Simulation summary

Calculations on the Cu$_\text{Si}$ defect in Si-I (charge +1, spin 1, about C3v symmetry, nucleus: Si with 4 Si at 2.36 Å, 7.7 Å from the atom with the most spin, mean of 6 alike) with r2SCAN on HSE06 geometries (remark: the ground state is unsure; the isotropic part lacks core polarization) yield an isotropic ²⁹Si hyperfine coupling a of -2.79 MHz and an axial ²⁹Si hyperfine coupling b (A∥ = a + 2b) of -1.02 MHz.

Calculations on the Va$_\text{Si}$ defect in 4H-SiC (4H polytype, charge -2, spin 1, on the quasi-cubic site of Si, about Cs symmetry, nucleus: Si with 4 C at 1.82 to 1.90 Å, 4.89 Å from the atom with the most spin, mean of 2 alike) with DD-PBE0 on HSE06 geometries (remark: not fully relaxed; the isotropic part lacks core polarization) yield an isotropic ²⁹Si hyperfine coupling a of 10.1 MHz and an axial ²⁹Si hyperfine coupling b (A∥ = a + 2b) of -0.29 MHz.